Computed values

| crystal | case | theory | remark | result |
|---|---|---|---|---|
| substrate-free HfO$_{2}$ film 16 cation layers thick, cut parallel to the ($\bar{1}$01) plane of the monoclinic P21/c crystal | bare | r²SCAN+rVV10 | not checked against measurements | surface energy (mean of both faces) 1.85 J/m2; energy relative to the bulk monoclinic (P21/c) phase 250.2 meV per cation; magnitude of the difference between its faces' vacuum levels 0.00 eV |
| a free-standing (111) film of 4 cation layers cut from polar orthorhombic (Pca21) ZrO2 | polar axis c, with 4 H2O taken up on each face and 1 × (H⁺ taken off on the positive face and H⁺ added on the negative face) per 46 Å² cell | r²SCAN on r²SCAN+rVV10 geometries | not checked against measurements | surface energy (mean of both faces, relative to the crystal and free H2O at 0 K) -0.34 J/m2; energy relative to the bulk monoclinic (P21/c) phase and free H2O at 0 K -70.4 meV per cation; energy of the crystal that it was cut from relative to the bulk monoclinic (P21/c) phase 50.0 meV per cation; energy change from the bare film (per cell, taking up H2O, negative if favorable) -9.461 eV |